Simulation summary

Q: What does r²SCAN give for the B-B pair (BSi–BSi) in β-Si₃N₄ (remark: the host may rearrange around B_Si–B_Si(+1); the host may rearrange around B_Si–B_Si(0))?
A: The trap level E_t − E_v (+/0) is 0.04 eV.

Q: What does r²SCAN with HSE06 band edges give for Li at the Hg position (LiHg) in ordered Mg₀.₅Hg₀.₂₅Cd₀.₂₅S [I4̄2m]?
A: The unpaired electron number in the q = +1 state is 0.00, the unpaired electron number in the q = 0 state is 1 and the unpaired electron number in the q = -1 state is 0.00.

Task: estimate the r²SCAN with HSE06 band edges result for interstitial Fe (Feᵢ) in wurtzite AlN.
Answer: trap level E_t − E_v (3+/2+) 0.47 eV, trap depth E_c − E_t (3+/2+) 5.13 eV, trap level E_t − E_v (2+/+) 2.42 eV, trap depth E_c − E_t (2+/+) 3.17 eV, trap level E_t − E_v (+/0) 3.81 eV and trap depth E_c − E_t (+/0) 1.79 eV

Q: What does HSE give for Se on P's site next to Si on In's site in zinc-blende InP [F-43m]?
A: The E_b for Se_{P}⁺ + Si_{In}⁺ -> (Se_{P}-Si_{In})²⁺ (positive = bound) is -0.58 eV.

Task: estimate the r²SCAN result for a neutral missing O atom (VO) in Ba₄GaSbO₈ [Cmmm] (oxygen-rich growth conditions, 8o position at (0.26, 0, 0.26)).
Answer: unrelaxed defect formation energy 4.76 eV and change in total magnetization 0.0 Bohr magnetons

Q: What does r²SCAN give for the L12 ScRh₃(110) surface (terminated by a half-occupied layer of Rh, with ScRh beneath)?
A: The E_vac − E_F is 4.21 eV.

Q: What does r²SCAN+U give for Ba₃CrO₅ [I4/mcm]?
A: The nearest-neighbour bond length d(Cr–O) is 1.77 Å and the nearest-neighbour bond length d(Ba–O) is 2.65 Å.

Q: What does r²SCAN with HSE06 band edges give for a missing F atom (VF) in Mg₅(BO₃)₃F [Pnma]?
A: The FWHM at 300 K of the luminescence from hole capture by a centre of charge 0 is 0.83 eV.

Q: What does DD-RSH-CAM give for Mg at the Y position (MgY) in Y₄Zr₃O₁₂ [P1̄] (atomic position 2i: 0.3, 0.13, 0.61)?
A: The trap level E_t − E_v (2+/+) is 1.54 eV, the trap depth E_c − E_t (2+/+) is 5.61 eV, the trap level E_t − E_v (+/-) is 1.98 eV and the trap depth E_c − E_t (+/-) is 5.18 eV.

Q: What does r²SCAN give for the NaYO₂(001) surface [C2/c] (O-terminated, with NaY beneath)?
A: The occupied surface-state energy relative to the VBM is 0.45 eV, the energy separation of unfilled surface states below the conduction-band bottom is 1.05 eV and the isotropic part of the surface stress tensor (positive for tension) is 1.5 N/m.

Task: estimate the r²SCAN+rVV10 result for a self-trapped electron polaron in Cd₂ZnSe₂S [Cmc2₁] (remark: no self-trapped carrier was found).
Answer: energy gain upon self-trapping 0.00 eV

Task: estimate the r²SCAN with HSE06 band edges result for C at the N position (CN) in Y₃ONS₂ [C2/m] (at the allowed chemical potentials that minimize its formation energy).
Answer: defect formation energy E^f for a mid-gap Fermi level 2.27 eV